First-principles data

Compound & Case & Method & Remark & Result \\
\hline
H$_2$O* dissociation to OH* + H* on PF$_3$/Ir(111) with 2.9 PF$_3$ species/nm² & 1.03 nm² surface supercell & harmonic transition-state theory on rev-vdW-DF2 & this method missed its lab check on clean surfaces' barriers & log10(k$_1$/s⁻¹), forward step, T = 200 °C 5.1; log10(k$_1$/s⁻¹), forward step, T = 300 °C 6.3; log10(k$_1$/s⁻¹), forward step, T = 400 °C 7.1; log10 of the reverse rate constant in s⁻¹ at 300 °C, per site at unit coverages 8.8 \\
the aqueous oxidation of the Si-Si bond of SiF3-SiH2PH2 (a cluster model of phosphorus-doped silicon) by HO2⁻ & 3 further explicit waters, etchant at 1 mol/L, multistep oxidation & r²SCAN-D4/SMD//B3LYP-D4 & this method missed its lab check; the change with temperature is unreliable & log10 of the per-bond transition state theory rate in s⁻¹ at 80 °C in 1 M etchant 9.1 \\